Simulation summary

| crystal | symmetry | method | formation energy [eV atom⁻¹] |
|---|---|---|---|
| PbHgS$_{2}$ | R3m | optB88-vdW | -0.33 |
| ordered PbHf$_{0.5}$Ti$_{0.5}$O$_{3}$ | I4mm | SevenNet-0 (machine-learned potential) | -2.47 |